gas-phase GeH₄ activation by Pt(CH₃)₂(CO)₂ through oxidative addition to yield PtH(GeH₃)(CH₃)₂(CO)₂ by ωB97X-D3(BJ) -> q(Pt) (Hirshfeld, product) 0.32 e
gas-phase CH₃CH₂I activation by Pt(CH₂CHCH₂)₂ through oxidative addition to yield Pt(CH₂CHCH₂)₂(C₂H₅)I by ωB97X-D3(BJ) -> q(Pt) (Hirshfeld, product) 0.47 e